DFT results

| Formula | Space group | System | Method | Remark | Result |
|---|---|---|---|---|---|
| bare W(110) | - | HfCl4 adsorbed on a full inhibitor layer of hexafluoroacetylacetone (enol) (bound by Hhfac → C5HO2F6* + ½ H2; 2.0 per nm²), less one molecule per cell,, 1.48 nm² cell | transition-state theory on optB88-vdW//r²SCAN+rVV10 | not checked against measurements; with estimated vibrations | Arrhenius E_des for intact molecular desorption at 250 °C 1.99 eV; log10[k_des,mol (s⁻¹)] at 150 °C -5.4; log10[k_des,mol (s⁻¹)] at 250 °C -0.8; log10[k_des,mol (s⁻¹)] at 350 °C 2.2 |
| VSi2 | P6222 | interstitial B | r2SCAN | not checked against measurements | E_f − E_f,min for B sites, V-rich limit bounded by zero native defect formation energy 0.77 eV; E_f − E_f,min for B sites, Si-rich limit bounded by zero native defect formation energy 0.00 eV; E_f − E_f,min for B sites at mid-range chemical potentials 0.00 eV |
| gas-phase ion-pair formation e⁻ + AlF3(py) → AlF3⁻ + pyridine⁺ + e⁻ | - | py: pyridine | B2GP-PLYP-D3(BJ)//ωB97X-D3(BJ) | not checked against measurements | thermodynamic threshold energy at 0 K 10.07 eV |
| m-ZrO2(001) surface (P21/c phase) | - | with water at a chemical potential of -1.0 eV from a free molecule's energy at 0 K, lowest termination found | r²SCAN+rVV10 | this method missed its lab check | surface energy 1.14 J/m² |
| a 5-atom Nb cluster on monolayer MoS2 | - | unreacted with the surface | PBEsol | the same calculation in r2SCAN+rVV10 missed its lab check; rests on an intact structure that is metastable against reacting with the surface | energy of the heaped or upright form less the flat-lying form -1.06 eV |
| bimolecular gas-phase exchange AlF3 + SiH2Cl2 → AlHF2 + SiHCl2F | - | - | CCSD(T)//ωB97X-D3(BJ) | not checked against measurements | enthalpy change from reactants to products at 298 K 24.2 kJ/mol |
| an isolated pair of neutral Ti and Pb atoms | - | lowest electronic state found, classical scattering by the repulsive part of the potential, by centre-of-mass energy | scalar-relativistic Hartree-Fock | not checked against measurements | diffusion cross-section Q⁽¹⁾ at E = 100 eV 5.11 Å²; diffusion cross-section Q⁽¹⁾ at E = 300 eV 3.07 Å²; diffusion cross-section Q⁽¹⁾ at E = 1000 eV 1.64 Å²; diffusion cross-section Q⁽¹⁾ at E = 3000 eV 0.871 Å² |
| reaction Ti(CH3CH(CH3)O)N* + H* → TiN* + CH3CH(CH3)OH* on N/Ti-terminated TiN(100) | - | - | RPBE//rev-vdW-DF2 | this method puts whole depositions too far uphill | reaction energy for separately adsorbed reactants and products 1.31 eV |
| alpha-Al2O3 | R-3c | Si on Al's site next to a vacancy of Al, charge -2, atom: Si with 6 O at 1.76 to 1.87 Å, part of the defect | r²SCAN ΔSCF | such values missed their lab check; the frozen core may make Si's shifts 10 to 20% too large | Si 2p XPS chemical shift vs. Si on the Al site (q = +1) -1.50 eV; initial-state term of ΔEB(Si 2p) (reference: Si on the Al site, defect charge +1) -1.54 eV; core-hole screening contribution to the Si 2p binding-energy shift with respect to substitutional Si_Al with charge +1 0.04 eV |
| Ge(NH2)2 + NH2 dissociation channel of the isolated Ge(NH2)3 molecule | - | - | CCSD(T)//ωB97X-D3(BJ) | not checked against measurements | BDE(0 K) 1.44 eV |
| clean Cu(100) surface | - | (dimethylamino)trimethylsilane adsorbed, 1.01 nm² supercell | transition-state theory on optB88-vdW//r²SCAN+rVV10 | not checked against measurements | Arrhenius E_des for intact molecular desorption at 250 °C 0.83 eV; log10[k_des,mol (s⁻¹)] at 150 °C 8.0; log10[k_des,mol (s⁻¹)] at 250 °C 9.9; log10[k_des,mol (s⁻¹)] at 350 °C 11.2; log10[k_des,mol (s⁻¹)] at 450 °C 12.1 |
| NiAl(110) (clean surface) | - | C atom (in C2H6Ga; bonded to 3 H and Ga; one of 2 alike) of reacted GaMe3 (split into C2H6Ga (on Ni) and CH3 (on Al and Ni)), adsorbed at an areal density of 1.08/nm² | r²SCAN ΔSCF on r²SCAN+rVV10 geometries | its lab check passed, but had no case like this; other products may be lower | EB(C 1s) (EF = 0, calibrated to one experimental line) 283.26 eV |
| otherwise pristine 2×1-reconstructed silicon (001) surface | - | band of the Si-Si stretch of SiH2 bonded to two Si (mixed with the motion of the slab's own bonds; the higher in wavenumber of 2 such; one mode per cell) at the reacting site before the step SiH2* → Si* + H2(g) (bridging the two atoms of one dimer (Si and Si)), cell area 2.4 nm² | PBEsol | not checked against measurements; rough, from few k-points | sum of the two in-plane components of the infrared intensity per cell 3.8 km/mol |
| a-SiCN:H with 39 at.% H (modeled as Si36N22C28H54) | - | reaction Si-CH3 + HCl → Si-Cl + CH4 of one molecule with one Si-CH3 bond, one typical bond, r = 1.86 Å, θ(Si–C–X) = 110°/110°/113°, nearest neighbors of attacked Si: 2 N and 2 C, of leaving C: 3 H and 1 Si | r²SCAN+rVV10 | barely checked against measurements; the glass is a bond-switching model; probably about 0.2 eV too low, to judge by coupled cluster on molecules; the highest of 2 saddles; a higher saddle may lie on the way | ΔE‡ (relative to the separated gas molecule and glass) 1.15 eV; activation barrier ΔE‡ referenced to the molecule's most stable precursor state at the bond 1.38 eV |
| bare C54-TiSi2(001) | - | intact adsorbed RuO4, coverage 0.64 per nm² | r²SCAN on r²SCAN+rVV10 geometries | the thin slab distorts; the surface is metastable, as it has a lower form; partly dissociated, with a bond stretched by over 18%; at best metastable, as a reacted form is lower; a bond of the surface opens | post-adsorption work function φ 4.46 eV |
| Rh(100) with one Rh atom 3.7 Å below the surface replaced by In | - | - | rev-vdW-DF2 | this method missed its lab check on pure metals | substitution energy of In for Rh (In referenced to gas-phase InH3 minus 3/2 H2, Rh to solid Rh) -2.24 eV |
| the reaction MoOF4* + Zn* → MoOF3* + ZnF* on Mo(110) | - | - | r²SCAN+rVV10//rev-vdW-DF2 | the same calculation in rev-vdW-DF2 missed its lab check; only an estimate, as no saddle converged; further bonds break past the saddle | activation energy relative to the separately adsorbed reactants 0.34 eV |
| H2O on Ni-terminated δ-Ni2Si(100), axes b < a < c | - | - | detailed balance with unit sticking on rev-vdW-DF2 | this method missed its lab check on binding energies | desorption rate constant at 200 °C, log10(k/s⁻¹) 8.5; desorption rate constant at 300 °C, log10(k/s⁻¹) 9.5; desorption rate constant at 400 °C, log10(k/s⁻¹) 10.2 |
| bare Ru(0001) | - | reaction Ru(EtCp)(dmpd) → C14H19Ru* + H* (by C-H scission; Ru(EtCp)(dmpd) = (2,4-dimethylpentadienyl)(ethylcyclopentadienyl)ruthenium) at a full inhibitor layer of butylphosphonic acid (bound by BuPO3H2 → PC4H10O3* + ½ H2; 5.7 per nm²), less one molecule per cell,, 1.57 nm² cell, gas at 10 Pa | transition-state theory on rev-vdW-DF2//r²SCAN+rVV10 | not checked against measurements; a higher saddle may lie on the way; an unconfirmed saddle; the reference layer relaxed to a lower form; with estimated vibrations | Arrhenius Ea of the reaction from the adsorbed state at 250 °C 3.12 eV; common logarithm of the forward reaction rate coefficient (per second, from the adsorbed state) at 250 °C -16.0; log10 of the reactive uptake coefficient at 250 °C -31.2 |
| heavily Sn-doped Si3Ge (P-4m2) with 1.56% substitution on the Ge sublattice (1.9×10²⁰ cm⁻³) | - | ordered alloy supercell, periodic charge-neutral doping, pristine r2SCAN lattice constants, SOC not included | TASK on r²SCAN geometries | not checked against measurements | conduction-band velocity normalised to the undoped value, after correction for supercell folding, at the energy to which one electron per dopant would fill the band 1; spectral weight of the unfolded conduction band at the hypothetical EF for n = N_dopant 100 %; fraction of conduction-band weight on tin at the level one electron per dopant would fill to 0.7 %; pre-doping CB weight on the replaced atom at EF for 1 e⁻ per dopant 0.6 % |
| bixbyite In2O3 | Ia-3 | C on O's site, charge +4, C relaxed off the site, like an interstitial beside a vacancy, no free-carrier scattering, 1e20 defects/cm³ | PBEsol (partly with r²SCAN force constants) + T-matrix and Boltzmann transport | the same calculation in r2SCAN missed its lab check on dopants that give free carriers; the defect's scattering is probably a little low; the change in the bonds probably reaches beyond the atoms calculated; rough, as an atom is too loosely held to be harmonic | phonon thermal conductivity degradation (T = 300 K) 35 %; thermal resistivity increment ΔW (300 K) 42 m K/kW |
| sulfur on the Co sublattice at the Σ11 (113)[1-10] symmetric tilt grain boundary in fluorite CoSi2 | - | solute coverage 1.07 atoms/nm² | PBEsol + Landauer transport | the same calculation in r2SCAN missed its lab check on pure metals' clean boundaries; may not be converged | impurity-induced excess boundary resistance (resistance × area) 0.16 fΩ m²; resistance-area product 2.04 fΩ m²; mean probability of electron backscattering at the interface 62.3 %; area-normalised Landauer conductance, G/A 0.3059 ×10¹⁵ S/m² |
| an O vacancy near the interface of amorphous SiO2 on amorphous InGaZnO4 (model 2) | - | 1.3 Å into the amorphous InGaZnO4 from interface 2, total charge +2, reaction: H in the O vacancy + H on a nearby anion → the vacancy + H2 | HISS | one path at one site in one model; the reactants have a lower arrangement; not checked against measurements | forward barrier height 0.43 eV; energy of reaction (final minus initial state) 0.17 eV |
| gas-phase dissociative electron attachment e⁻ + iPrCp → C8H10⁻ (SMILES CC(C)C1=CC=C[C]1) + H | - | parent molecule: isopropylcyclopentadienyl radical | ωB97M-V//ωB97X-D3(BJ) | not checked against measurements | thermodynamic threshold energy at 0 K 3.19 eV |
| clean Ru(0001) vs. methylated amorphous SiO2 as a proxy for SiOCH, with Si-CH3 and OH densities of 2.8 and 1.4 nm⁻² | - | initial uptake of (1-ethyl-1,4-cyclohexadiene)(ethylbenzene)ruthenium after the inhibitor (dimethylamino)trimethylsilane (100 Pa; a layer with a one-molecule gap in each cell wherever it stays, which leaves SiOCH with none), p_precursor = 10 Pa | transition-state theory on r²SCAN+rVV10 (no better than guessing on published processes) | this method missed its lab check on sticking probabilities; first steps on ideal surfaces, not a film's selectivity; one patch of a glass that a learned potential made; the limits are for a further step that takes 1 s or no time; the slab may have a lower form; this approach missed its lab check on selectivity; uptake on Ru(0001) may be too high; uptake on SiOCH may be too low | lower bound on log10 of the ratio of uptake rates, Ru(0001) to SiOCH, at 150 °C 11.9; lower bound on log10 of the ratio of uptake rates, Ru(0001) to SiOCH, at 250 °C 10.9; lower bound on log10 of the ratio of uptake rates, Ru(0001) to SiOCH, at 350 °C 5.9; maximum log10 ratio of uptake rates, Ru(0001) over SiOCH, at 150 °C (upper bound) 14.0; maximum log10 ratio of uptake rates, Ru(0001) over SiOCH, at 250 °C (upper bound) 15.0; maximum log10 ratio of uptake rates, Ru(0001) over SiOCH, at 350 °C (upper bound) 14.9 |
| beta-Si3N4 | - | Mg interstitial | DD-RSH-CAM | a lower state may be missing; a further charge may be stable; this method missed its lab check | highest stable charge state 2 e; q_min (lowest stable charge state) 0.00 e |
| otherwise clean GaN(10-10) | - | band of the antisymmetric Ga-N stretch of NH bonded to three Ga (mixed with the skeletal bend at NH bonded to three Ga; one mode per cell) at the reacting site before the step H* + H* → H2(g) (at two bonded surface atoms (Ga-H and N-H)), cell area 1.3 nm² | rev-vdW-DF2 | not checked against measurements; less sure, as it couples to atoms that were held | IR intensity per cell with the field normal to the surface 0.1 km/mol |
| the reaction cyclo[CCCHCHCH]* → cyclo[CCCCHCH]* + H* on Sc/Si-terminated ScSi(010) (axes c < a < b) | - | - | RPBE//rev-vdW-DF2 | the barrier may be too low, as DFT didn't follow the whole path | transition-state energy relative to the adsorbed reactant 1.43 eV |
| Al3Sc | Pm-3m | Ta migration by the vacancy mechanism, on Al's site, paired with a vacancy of Al | r2SCAN | - | QTAIM (Bader) net atomic charge of Ta at the saddle point -0.91 e; magnetic moment of Ta at the transition state 0.51 Bohr magnetons; defect relaxation volume in the saddle-point configuration 1.5 Å³; d_min(Ta-Al) at the TS 2.62 Å; d_min(Ta-Sc) at the TS 2.75 Å |
| fluorinated wurtzite ZnO(10-10) with 11.9 F/nm² | - | top Zn atom (originally bonded to 4 F and 1 O) carrying 1 dmae (the surface has 1 F fewer; dmae = 2-dimethylaminoethoxide), 1.34 nm² surface cell | r²SCAN+rVV10 | the surface is metastable, as it has a lower form | Zn Bader charge 1.40 e; total Bader charge of the ligands -0.48 e; Δz(Zn), outward positive 0.03 Å; d_min(Zn–surface) 1.94 Å; number of remaining Zn–surface bonds 4 |
| low quartz (SiO2) | - | Ir interstitial, spin state with total moment 2 μB for defect charge +1 and 1 μB for defect charge 0, metastable form of the defect at charge +1 | r²SCAN + one-dimensional multiphonon theory with HSE06 coupling | other routes probably dominate; depends on where the coupling is taken; such values missed their lab check badly, and real capture can be far faster | electron capture cross-section σn at 300 K via direct multiphonon emission, defect charge q = +1 before capture 1.6e-18 cm² |
| C | Fd-3m, No. 227 | diffusion of the Si_C-V_C complex, path: the lowest for long-range travel, charge -2 | PBEsol | - | migration energy barrier 7.43 eV |